DFT results

According to RPBE//rev-vdW-DF2, the reaction Zr(MeCp)* → Zr(cyclo[C(CH3)CHCCHCH])* + H* on Al-terminated D023-ZrAl3(110) (remark: this method puts whole depositions too far uphill) has a ΔE of reaction with adsorbates at infinite separation of 0.71 eV.
According to optB88-vdW//rev-vdW-DF2, dissociation of adsorbed CH₃OH into CH₃O* and H* on Al-terminated NiAl(100) (remark: not checked against measurements) has a ΔE of reaction with adsorbates at infinite separation of -1.62 eV.
At the r2SCAN+rVV10//rev-vdW-DF2 level, the reaction HCOOH* → COOH* + H* on Ru(10-15) precovered with 0.6 cymene per nm² (1.69 nm² cell, cymene: p-cymene) (remark: not checked against measurements; an adsorbed state may be short-lived; the search may have missed a lower arrangement of the layer) shows a ΔE of reaction with adsorbates at infinite separation of -0.63 eV.
At the RPBE//r2SCAN+rVV10 level, the etch step (*Ge)GeBr3 + Br(g) → *Ge• + GeBr4(g) (Br• breaking the last Ge-Ge back bond; once the site has reacted with 2 HBr) on Ge(100)-(2×1) slab fully H-capped at the dimers, one H per dimer atom (1.28 nm² cell) (remark: not checked against measurements; a structure isn't fully relaxed; without the halogen atom's spin-orbit coupling) shows a ΔE (separated reactants → separated products) of -2.13 eV.